Calculated properties

## Ca4As2S (space group No. 122)
r2SCAN+rVV10 results
magnetic moment: 0.00 Bohr magnetons per atom